DFT results

Crystal & Symmetry & Functional & Remark & Result \\
\hline
Cs2(HF)(HF2)Cl & Fmm2 & r²SCAN shifted to the HSE06 gap & - & refractive index n along [100] at λ = 589 nm 1.50; refractive index nb at 589 nm 1.51; RI at 589 nm (along c) 1.52 \\
Li2NaCs2I5 & C2/m, monoclinic & r²SCAN+rVV10 & - & m* of holes at 8° from the c-axis 0.67 m0; hole effective mass along b 3.6 m0; effective mass of holes at 8° to the bc-plane normal 3.7 m0 \\
BaCaAu2In2 & P-3m1 & r2SCAN meta-GGA & - & principal EFG component Vzz at the Ba site -6.28 ×10²¹ V/m²; EFG asymmetry (Ba) 0.00; unsigned quadrupole coupling constant (QCC) of Ba 35.8 MHz; highest zero-field quadrupole resonance frequency of the Ba nuclei 17.9 MHz; principal EFG component Vzz at the Ca site 1.12 ×10²¹ V/m²; EFG asymmetry (Ca) 0.00 \\
PaSeSBr & P3m1, trigonal & r²SCAN+rVV10 & - & mean Bader basin volume V_Bader of Pa 19.6 Å^3; mean Bader basin volume V_Bader of Se 34.0 Å^3; mean Bader basin volume V_Bader of S 24.3 Å^3; mean Bader basin volume V_Bader of Br 38.1 Å^3 \\
BiSnAg2 & Pbcm, orthorhombic & r²SCAN+rVV10 & - & Bi 6s orbital occupancy per atom 1.9; bismuth 6s band centre (filled states only, Fermi level at zero) -10.98 eV; Bi 6p orbital occupancy per atom 3.4; bismuth 6p band centre (filled states only, Fermi level at zero) -2.83 eV \\
Sn2NpK3Te6 & C2/m, monoclinic & r²SCAN+rVV10 & - & heat of formation -0.90 eV per atom \\
Al2Ni8P & Immm, orthorhombic & r2SCAN meta-GGA & - & spectral reflectance R(λ) at 450 nm 50 %; spectral reflectance R(λ) at 550 nm 56 %; spectral reflectance R(λ) at 633 nm 60 %; spectral reflectance R(λ) at 650 nm 61 % \\
MgLa6Si2 & Immm, orthorhombic & r2SCAN meta-GGA & - & La 5d projected DOS at the Fermi level (states/eV per La atom) 0.92; La 4f projected DOS at the Fermi level (states/eV per La atom) 0.077; Si 3p projected DOS at the Fermi level (states/eV per Si atom) 0.19 \\
Zn3NiY2 & Pmm2, orthorhombic & r2SCAN meta-GGA & - & principal EFG component Vzz at the Ni site 5.40 ×10²¹ V/m²; EFG asymmetry (Ni) 0.07; unsigned quadrupole coupling constant (QCC) of Ni 21.1 MHz; highest zero-field quadrupole resonance frequency of the Ni nuclei 10.6 MHz \\
LaRb3Br6 & P2_1/c, monoclinic & r²SCAN+rVV10 & - & theoretical VBM–CBM gap 4.63 eV \\
Sn3Pd4CaSr2 & P-4m2, tetragonal & r2SCAN meta-GGA & - & spectral reflectance R(λ) at 450 nm 40 %; spectral reflectance R(λ) at 550 nm 48 %; spectral reflectance R(λ) at 633 nm 60 %; spectral reflectance R(λ) at 650 nm 60 % \\
HfMgSb & P4/nmm, tetragonal & r2SCAN meta-GGA & - & DOS at EF with SOC 0.24 per eV per atom \\
NiTm2As2 & P6_3/mmc, hexagonal & r2SCAN meta-GGA & - & arsenic 4p band centre (filled states only, Fermi level at zero) -3.41 eV \\
Pt2ZrScLa2 & Ibam, orthorhombic & r2SCAN meta-GGA & - & theoretical Eg (with SOC) 0.00 eV \\
EuCu & Pm-3m & r2SCAN meta-GGA & - & interband contribution to ε2 at 3 eV 9.7; interband contribution to ε2 at 5 eV 5.2 \\
Bi3Pd2Ba3 & Cmcm, orthorhombic & r²SCAN+rVV10 & - & absorptive part ε2 of the interband dielectric function averaged from 800 to 2500 nm 15 \\
NaKSe5 & Cm, monoclinic & r²SCAN+rVV10 & - & theoretical VBM–CBM gap 0.75 eV \\
ThPm3Rb3Se8 & R-3m, rhombohedral & r²SCAN+rVV10 shifted to the HSE06 gap & 4f levels left out & theoretical absorption onset relative to the band gap 0.39 eV; photon energy at which the direct absorption coefficient reaches 10 μm⁻¹ 3.37 eV; absorption coefficient at 589 nm from direct transitions 0.00 per μm; ideal PCE at 0.5 μm absorber thickness (direct transitions only) 3.2 % \\
MgRh3In2 & Cmmm & r2SCAN meta-GGA & - & heat of formation -0.58 eV per atom \\
YO2H2I & P2_1/m, monoclinic & r²SCAN+rVV10 & - & atomic volume 14.2 Å3/atom \\
Ni12GdB6 & R-3m, rhombohedral & r2SCAN meta-GGA & - & elastic constant C11 356 GPa; elastic constant C12 148 GPa; elastic constant C13 138 GPa; elastic constant C33 353 GPa; elastic constant C44 112 GPa; elastic constant C14 -20.9 GPa \\
BiSbCl6 & P1 & r²SCAN+rVV10 & - & electron effective mass m* 0.46 m0 \\
AgSc8 & I4/mmm, tetragonal & r2SCAN meta-GGA & - & volume-specific absorption cross-section σ_abs/V of a small sphere in H₂O (400–700 nm) 23 μm²/μm³; volume-specific absorption cross-section σ_abs/V of a small sphere in H₂O (700–1350 nm) 6.9 μm²/μm³ \\
Zr3Ni4Al2 & C2/m & r2SCAN meta-GGA & - & electronic density of states at the Fermi level N(EF) 0.72 per eV per atom \\